First-principles data

[G0W0@ωB97X-D3(BJ)//ωB97X-D3(BJ)] gaseous ZnEt(NEt2), name: (diethylamido)(ethyl)zinc (remark: not checked against measurements): binding energy of the occupied level numbered 2 from the HOMO, degenerate sets counted once = 9.5 eV, binding energy of the occupied level numbered 3 from the HOMO, degenerate sets counted once = 11.3 eV, binding energy of the occupied level numbered 4 from the HOMO, degenerate sets counted once = 12.0 eV, binding energy of the occupied level numbered 5 from the HOMO, degenerate sets counted once = 12.2 eV, binding energy of the occupied level numbered 6 from the HOMO, degenerate sets counted once = 12.6 eV, binding energy of the occupied level numbered 7 from the HOMO, degenerate sets counted once = 13.0 eV